At the optB88-vdW//r2SCAN+rVV10 level, the reaction O-H* + Hf(NMe2)4 → O-Hf(NMe2)3* + HNMe2 (Hf(NMe2)4 = tetrakis(dimethylamido)hafnium) at a full inhibitor layer of benzoic acid (bound by PhCOOH + OH* → C7H5O2* + H2O; 5.0 per nm²), less one molecule per cell, on amorphous HfO2 with 6.7 OH per nm² (1.19 nm² cell) (remark: not checked against measurements; a higher saddle may lie on the way; a surface atom is drawn up, over an unknown barrier; an unconfirmed saddle; one patch of a glass that a learned potential made; the inhibitors move aside, over an unknown barrier) shows a saddle-point energy relative to the isolated reactants of 1.70 eV, an activation barrier relative to the adsorbed state of 2.70 eV and an increase in TS energy caused by the inhibitor, relative to the uninhibited surface, each at its best site of 3.72 eV.